Task: estimate the r2SCAN ΔSCF on r2SCAN+rVV10 geometries result for a W atom (bonded to 6 F) of intact adsorbed WF6 on bare W(110) slab (surface concentration Γ = 0.88 nm⁻²) (remark: its lab check passed, but had no case like this; at best metastable, as a reacted form is lower; less sure for a transition metal in a compound).
Answer: EB(W 4f7/2) (EF = 0, calibrated to one experimental line) 34.13 eV, W 4f7/2 relative binding energy (substrate line set to zero) 2.74 eV, initial-state component of the W 4f7/2 binding energy shift with respect to the substrate line 3.28 eV and W 4f7/2 final-state shift vs. the substrate line -0.54 eV